| crystal | space group | case | method | result |
|---|---|---|---|---|
| rhombohedral Na2Li6Ti12B32Cl | R-3m, rhombohedral | - | r2SCAN | atomic volume 10 Å3/atom |
| orthorhombic LiNb8O10 | Pmmm, orthorhombic | - | r2SCAN | heat of formation -2.3 eV per atom |
| tetragonal SrCa3Y2Hf8Cu3Te6 | I4/mmm, tetragonal | - | r2SCAN | γ (most stable face and termination) 0.29 J/m^2; work function of the most stable termination of the lowest-energy surface 2.59 eV |
| Mo5Ga | P-3m1 | (11-20) surface | the study of adsorption in HSE06 (starting from r²SCAN's structures) | E_ads(H) from HSE06 -1.03 eV; E_ads(N) from HSE06 -2.48 eV; HSE06 adsorption energy of H relative to that of N 1.44 eV |
| BaTa3W3N9 | P31m | - | r2SCAN | atomic volume 14 Å3/atom |
| Y7Cu3Te12 | P1 | - | r²SCAN+rVV10 | bulk modulus B 41 GPa |
| tetragonal Hf3Os2InBi(001) surface | I4/mmm, tetragonal | slab: large | r2SCAN | E_ads(H) from r2SCAN -0.02 eV |
| orthorhombic BiSc2SbO8 | Imm2, orthorhombic | - | r²SCAN+rVV10 | atomic volume 12 Å3/atom |